First-principles data

Task: estimate the DD-PBE0+SOC result for HfSc2ZnO6 (R-3).
Answer: calculated minimum direct band gap 6.876 eV

Task: estimate the DFT (LDA) result for LaAcK2Se4 (P2/m).
Answer: calculated minimum direct band gap 2.239 eV

Q: What does M06-HF give for ordered In0.875Al0.125Sb (F-43m)?
A: The calculated minimum direct band gap is 4.900 eV.

Q: What does HISS give for ZrPt2S3Se3 (P3m1)?
A: The calculated minimum direct band gap is 1.788 eV.

Task: estimate the DFT-HSE06 result for CdRuBaH6 (Cm).
Answer: calculated minimum direct band gap 2.365 eV

Q: What does DFT-HSE06 give for CsAu3Se2 (P-3m1)?
A: The calculated minimum direct band gap is 3.310 eV.

Task: estimate the DFT-r2SCAN result for BaSiP2O8 (C2/m) (at 3 GPa).
Answer: calculated minimum direct band gap 6.460 eV

Q: What does SCAN0 give for CuGaBr4 (I-4)?
A: The calculated minimum direct band gap is 4.306 eV.